DFT results

A neutral Pb vacancy (site 2 of 4) in Pb₆SeTe₅ [Pmmm, no. 47] (24-atom cell) was studied in HSE06, where its theoretical largest energy gap near the Fermi level equals 0.970 eV and its theoretical energy gap between occupied and unoccupied states equals 0.000 eV. Within r²SCAN, Ag₂Rb₂Se₂Te₂Zr [C2, no. 5] is found to have a theoretical largest energy gap near the Fermi level of 2.020 eV and a theoretical energy gap between occupied and unoccupied states of 2.020 eV. A neutral O vacancy in AsO₆Sr₂Y [R-3, no. 148] (30-atom cell) was studied in M11, where its theoretical largest energy gap near the Fermi level equals 8.527 eV and its theoretical energy gap between occupied and unoccupied states equals 8.527 eV. Within mTASK, a S-for-P substitution in HgK₂P₂Rb₂ [R-3m, no. 166] (1 in 8) is found to have a theoretical largest energy gap near the Fermi level of 2.132 eV and a theoretical energy gap between occupied and unoccupied states of 0.000 eV.